First-principles data

clean (110) facet of W, pyridine adsorbed, in-plane cell area 1.13 nm² / transition-state theory on r2SCAN+rVV10 / Arrhenius E_des for intact molecular desorption at 250 °C 3.36 eV / log10(ν_des / s⁻¹) for desorption of the intact molecule at 250 °C 18.5 / log10 of the rate coefficient for molecular desorption in s⁻¹ at 150 °C -21.6 / log10 of the rate coefficient for molecular desorption in s⁻¹ at 250 °C -13.9 / log10 of the rate coefficient for molecular desorption in s⁻¹ at 350 °C -8.7 / log10 of the rate coefficient for molecular desorption in s⁻¹ at 450 °C -5.0
dried a-SiO2 substrate with strained Si exposed at the surface and free OH at 1.4 groups/nm², PH3 adsorbed, in-plane cell area 1.45 nm² / transition-state theory on r2SCAN+rVV10 (remark: not checked against measurements; one patch of a glass that a learned potential made; the slab has a lower form) / Arrhenius E_des for intact molecular desorption at 250 °C 0.52 eV / log10(ν_des / s⁻¹) for desorption of the intact molecule at 250 °C 15.6 / log10 of the rate coefficient for molecular desorption in s⁻¹ at 150 °C 9.3 / log10 of the rate coefficient for molecular desorption in s⁻¹ at 250 °C 10.6 / log10 of the rate coefficient for molecular desorption in s⁻¹ at 350 °C 11.3 / log10 of the rate coefficient for molecular desorption in s⁻¹ at 450 °C 11.9
clean (110) facet of Mo, triethylaluminium adsorbed, in-plane cell area 1.12 nm² / transition-state theory on rev-vdW-DF2//r2SCAN+rVV10 (remark: this method missed its lab check on desorption) / Arrhenius E_des for intact molecular desorption at 250 °C 2.28 eV / log10 of the rate coefficient for molecular desorption in s⁻¹ at 150 °C -7.3 / log10 of the rate coefficient for molecular desorption in s⁻¹ at 250 °C -2.1 / log10 of the rate coefficient for molecular desorption in s⁻¹ at 350 °C 1.4 / log10 of the rate coefficient for molecular desorption in s⁻¹ at 450 °C 3.9
a-Al2O3 with an OH site density of 7.2 sites/nm², bis(tert-butylimido)bis(dimethylamido)molybdenum adsorbed on a full inhibitor layer of aniline (bound by aniline + OH* → C6H6N* + H2O; 4.5 per nm²), less one molecule per cell,, in-plane cell area 1.11 nm² / transition-state theory on optB88-vdW//r2SCAN+rVV10 (remark: not checked against measurements; crowded by its periodic images; one patch of a glass that a learned potential made; the slab has a lower form; with estimated vibrations) / Arrhenius E_des for intact molecular desorption at 250 °C 1.03 eV / log10 of the rate coefficient for molecular desorption in s⁻¹ at 150 °C 7.4 / log10 of the rate coefficient for molecular desorption in s⁻¹ at 250 °C 9.8 / log10 of the rate coefficient for molecular desorption in s⁻¹ at 350 °C 11.4
amorphous Si3N4 with 4.3 NH2 and 4.3 NH per nm², MoO2Br2 adsorbed on a full inhibitor layer of acetic acid (bound by AcOH + NH2* → C2H3O2* + NH3; 4.3 per nm²), less one molecule per cell,, 1.16 nm² cell / transition-state theory on HSE06-D3(BJ)//r2SCAN+rVV10 (remark: not checked against measurements; one patch of a glass that a learned potential made; the slab has a lower form; with estimated vibrations) / Arrhenius E_des for intact molecular desorption at 400 °C 1.49 eV / log10 of the rate coefficient for molecular desorption in s⁻¹ at 250 °C 3.5 / log10 of the rate coefficient for molecular desorption in s⁻¹ at 400 °C 6.7 / log10 of the rate coefficient for molecular desorption in s⁻¹ at 550 °C 8.7
clean (0001) facet of Ru, methoxo(methyl)bis(methylcyclopentadienyl)hafnium adsorbed on a full inhibitor layer of aniline (bound by aniline → C6H6N* + ½ H2; 1.9 per nm²), less one molecule per cell,, in-plane cell area 1.57 nm² / transition-state theory on rev-vdW-DF2//r2SCAN+rVV10 (remark: not checked against measurements; with estimated vibrations) / Arrhenius E_des for intact molecular desorption at 250 °C 1.53 eV / log10 of the rate coefficient for molecular desorption in s⁻¹ at 150 °C 3.1 / log10 of the rate coefficient for molecular desorption in s⁻¹ at 250 °C 6.6 / log10 of the rate coefficient for molecular desorption in s⁻¹ at 350 °C 9.0
a-HfO2 with an OH site density of 6.7 sites/nm², iodoethane adsorbed, in-plane cell area 1.19 nm² / transition-state theory on optB88-vdW//r2SCAN+rVV10 (remark: not checked against measurements; one patch of a glass that a learned potential made) / Arrhenius E_des for intact molecular desorption at 250 °C 0.78 eV / log10 of the rate coefficient for molecular desorption in s⁻¹ at 150 °C 6.9 / log10 of the rate coefficient for molecular desorption in s⁻¹ at 250 °C 8.7 / log10 of the rate coefficient for molecular desorption in s⁻¹ at 350 °C 9.9 / log10 of the rate coefficient for molecular desorption in s⁻¹ at 450 °C 10.7
bare C54-TiSi2(001), tetrakis(dimethylamido)hafnium adsorbed on a full inhibitor layer of acetylacetone (enol) (bound by Hacac → C5H7O2* + H*; 2.6 per nm²), less one molecule per cell,, 1.57 nm² cell / transition-state theory on optB88-vdW//r2SCAN+rVV10 (remark: not checked against measurements; the slab has a lower form; with estimated vibrations) / Arrhenius E_des for intact molecular desorption at 250 °C 2.37 eV / log10 of the rate coefficient for molecular desorption in s⁻¹ at 150 °C -4.2 / log10 of the rate coefficient for molecular desorption in s⁻¹ at 250 °C 1.3 / log10 of the rate coefficient for molecular desorption in s⁻¹ at 350 °C 4.9